First-principles data

Pt5Ta [#65]
functional: PBEsol
remark: without LO-TO splitting
ω_max(Γ): 182 1/cm

lead sulfide [#11], P = 3 GPa
functional: HSE06
calculated minimum direct band gap: 1.166 eV
measured: PbS (rocksalt, Fm-3m) at ambient pressure: smallest direct gap 0.41 eV (300 K, direct)

Al3PNSb [#156]
functional: PET-OMAD-S (machine-learned potential)
bulk modulus B0: 73 GPa

InTi2Hf [#47]
functional: PET-MAD-S 1.6 (machine-learned potential)
softest optical mode frequency at q = 0 (negative if unstable): 99.83 1/cm

V2W2CN3 [#6]
functional: PET-MAD-S 1.6 (machine-learned potential)
softest optical mode frequency at q = 0 (negative if unstable): 88.02 1/cm

Mg3AsBr3 [#6]
functional: PET-OMAD-S+D3(BJ) (machine-learned potential)
remark: doubtful: it relaxed to a cell whose proportions differ from the given one's by over 8%
shear modulus (VRH average): 5.38 GPa
aggregate Young's modulus Y (VRH): 14.23 GPa
Hill-averaged Poisson ratio: 0.322
longitudinal acoustic velocity (polycrystalline average): 2.502 km s⁻¹
polycrystalline shear wave velocity: 1.282 km s⁻¹
ΘD (elastic): 140.7 K

hafnium disulfide [#12]
functional: PET-OMat-S+D3(BJ) (machine-learned potential)
volume: 21.5 Å³/atom

Tl2Sc2SSe3 [#156]
functional: PBEsol
remark: doubtful
static relative permittivity: 27.7

In2VAsO8 [Amm2]
functional: PBEsol
remark: doubtful
hole effective mass mh* harmonically averaged over directions: 2.021 m_0

L12 Rh3Nb, biaxial ε∥ = -2%, (111) plane
functional: r2SCAN
mean density of states in a window of roughly ±0.2 eV centred on EF: 0.507 states/eV per atom
mean Fermi velocity ⟨vF⟩: 5.675 10⁵ m/s
average in-plane stress (tensile positive): -13.45 GPa

Ta2VFe2Co [C2/m]
functional: PBEsol
volume: 12.8 Å³/atom

AlNH2 [#156]
functional: r2SCAN+D3(BJ)
volume: 9.5 Å³/atom